First-principles data

Zn2Pd4PtRuSc8 (space group C2/m, No. 12) | HISS (remark: doubtful: it includes the strain energy of another functional's geometry) | ΔE_mix vs. R-3m Sc4RuPd2Zn and R-3m Sc4PtPd2Zn -5.730 meV atom⁻¹